Computed values

AuRb₂Cs₂IBr₂ (space group Cmmm)
functional: PBE0
remark: doubtful: it includes the strain energy of another functional's geometry
mixing energy relative to Cs₂Rb₂AuBr₃ and Cs₂Rb₂AuI₃ in the Cmmm structure: 10.28 meV/atom